Computed values

Calculations on the F₂(H₃C)Si-OSiF₃ molecule with MP2 (Psi4, basis: jun-cc-pV(Q+d)Z) yield a dissociation energy of the Si–O bond of 6.870 eV and a reaction energy ΔE_r with CF• of -1.240 eV.